Formula	Case	Functional	Remark	Result
a-InGaZnO$_{4}$ with an OH site density of 6.9 sites/nm²	reaction O-H* + HfCl4 → O-HfCl3* + HCl at a full inhibitor layer of aniline (bound by aniline + OH* → C6H6N* + H2O; 4.3 per nm²), slab cell with a surface area of 1.16 nm²	rev-vdW-DF2//r²SCAN+rVV10	not checked against measurements; one patch of a glass that a learned potential made; the slab has a lower form	net reaction energy with reactants and products at infinite separation 0.27 eV
methylated amorphous SiO$_{2}$ model of SiOCH (2.8 × 10¹⁴ Si-CH$_{3}$/cm², 1.4 × 10¹⁴ OH/cm²) following chemisorption by O-H* + MoOF$_{4}$ → O-MoOF$_{3}$* + HF	reaction MoOF3* + H2 → MoHF3(OH)*, slab cell with a surface area of 1.45 nm²	r²SCAN+rVV10	not checked against measurements; one patch of a glass that a learned potential made; the reference surface relaxed to a lower form; the slab may have a lower form	TS energy relative to separated reactants 2.00 eV; reaction energy to the adsorbed products, relative to the separated reactants 0.98 eV